According to PET-OMat-S (machine-learned potential), Lu3NTe3 (P-62m) (remark: without LO-TO splitting) has a highest Γ-point phonon frequency of 665 1/cm.

At the PBEsol level, HfZrCrN$_3$ (Imm2) (remark: doubtful) shows a lattice parameter along the a axis of 3.038 Å, a b-axis length of 3.537 Å, a lattice constant c of 11.90 Å, a theoretical density of 9.443 g/cm3, a mean distance to the closest neighbouring atom of 1.981 Å and a d$_{min}$(Cr–first shell) of 1.769 Å.

According to PBEsol, CsTlAs$_2$F$_{12}$ (P-1) has a bulk modulus of 17 GPa.

At the PBE level, Ga$_5$As$_3$Sb$_2$ (Cm) (-1.5% biaxial strain in the (001) plane) shows a volume per atom of 25.8 Å3/atom.

At the EAM (force field) level, TiMo$_2$AlCo$_8$ (P3m1) shows a lowest optical phonon frequency at Γ (imaginary shown as negative) of 42.47 1/cm.

According to PBEsol, an ultrathin sheet of MoO$_2$Br$_2$ (+0.5% biaxial strain in its plane) has an E$_{vac}$ − E$_{VBM}$ of 6.98 eV.

According to PBE, Ti$_4$AlC$_2$Sb (P-6m2) has a density of states within about 0.2 eV of the Fermi energy of 0.417 states/eV per atom.

At the r²SCAN+rVV10 level, WMoNbO$_9$ (P4mm) shows a density of states within about 0.4 eV of the Fermi energy of 0.321 states/eV per atom.